Calculated properties

crystal, space group, theory, DOS within ~0.4 eV of E_F [states/eV per atom]
InGa5PBi5, Pmm2, TASK, 0.059